Simulation summary

According to PET-OMat-S (machine-learned potential), a neutral missing Se atom (site 1 of 4) in hexagonal NbMo₂VSe₈ (P6̄m2, hexagonal) (36-atom host supercell, chemical potentials taken from the elemental phases) (remark: doubtful: it includes the strain energy of another functional's geometry) has an energy of formation of 3.0 eV. At the r²SCAN level, Ba-site Gd in rhombohedral W₂Ba₃O₉ (R3̄c, rhombohedral) (1 out of 6) shows a total magnetic moment per cell of 6 μ_B and a maximum spin magnetic moment on a single atom of 6.887 μ_B. According to HISS, the (112̄0) facet of rhombohedral GaZnAu₄Sc₂ (R3̄m, rhombohedral) (slab thickness = 9.2 Å) (remark: doubtful: it includes the strain energy of another functional's geometry) has a surface energy per unit area of 1.1 J/m². At the HSE06 level, Si-site Na (site 6 of 7) in 21R-SiC (R3m, rhombohedral) (3.57% Na doping) (remark: doubtful) shows a computed width of the largest electronic gap close to EF of 1.118 eV. When undoped SiC (21R, R3m) is measured, the band gap is 2.86 eV (4.2 K, indirect, exciton gap (exciton binding energy not added)). According to r²SCAN, Cr-site Ni in tetragonal Al₂CuCr (P4/mmm, tetragonal) (1 out of 8) (remark: doubtful) has an energy of substitution of -0.9 eV. According to PBEsol, a neutral missing Hg atom in trigonal HgPdLa (P31m, trigonal) (27-atom host supercell, chemical potentials taken from the elemental phases) has an energy of formation of 1.8 eV. At the HSE06 level, the (100) facet of triclinic Zn₃Sb₂ (P1̄, triclinic) (slab thickness = 16.9 Å) shows an E_vac − E_VBM of 4.7 eV. At the LDA level, tetragonal Ga₆PdBa (P4/mmm, tetragonal) shows a density of states within about 0.4 eV of the Fermi energy of 0.331 states/eV per atom. At the r²SCAN level, a neutral missing In atom in trigonal InAuSb (P3m1, trigonal) (27-atom host supercell, chemical potentials taken from the elemental phases) shows an energy of formation of 1.0 eV. According to r²SCAN, orthorhombic AgKCsSb (Ama2, orthorhombic) has a me* of 0.69 m0. According to r²SCAN, monoclinic Al₄HgSb₄Te (Cm, monoclinic) has a direction-averaged hole mass mh (harmonic mean) of 0.209 m0. According to r²SCAN, Ru-site Cu in orthorhombic Al₄Ni₃Ru (Cmmm, orthorhombic) (1 out of 4) has a lattice parameter a of 5.763 angstrom, a unit-cell parameter b of 8.221 angstrom, a c-axis length of 4.097 angstrom, a mean distance between the dopant and its 14 nearest neighbours of 2.669 angstrom and a ΔV/V (per-atom volumes) of -0.382 %. According to BLYP, the (001) facet of monoclinic CoRh₂Ir₈ (C2/m, monoclinic) (slab thickness = 5.8 Å) has a net spin moment of 0.2 μB/atom. At the r²SCAN level, RbTl2InBr4 (P2/m) shows a computed width of the largest electronic gap close to EF of 2.302 eV and a computed energy gap between occupied and unoccupied states of 2.302 eV. According to r2SCAN+D3(BJ), an atomically thin sheet of tetragonal YbOBr (P4/nmm, tetragonal) (3 layers thick) (remark: doubtful) has an average distance from each atom to its closest neighbor of 2.501 angstrom, a geometric thickness (center to center of the outermost atoms) of 22.49 angstrom and an average layer-to-layer distance of 8.437 angstrom. According to HISS, rhombohedral Mo₂Ta₅ (R3̄m, rhombohedral) has a density of states within about 0.2 eV of the Fermi energy of 0.701 states/eV per atom.